Formula; Case; Functional; Remark; Shortest Ge–Ge bond length [Å]; Longest Ge–Ge bond length [Å]; Ge–N bond length to the adsorbate [Å]
p(2×2) asymmetric-dimer reconstruction of clean Ge(100); "surface Ge atom (bonded to 3 Ge, and to N of the adsorbate; 0.5 Å below the adsorbate-free surface's top heavy atom; one of 2 alike) beside the adsorbed product of the step Hf(NMe2)4 → Hf(NMe2)3* + NMe2*, coverage 0.78 × 10¹⁴ cm⁻²"; r2SCAN+rVV10; the product may have lower forms; 2.46; 2.51; 1.88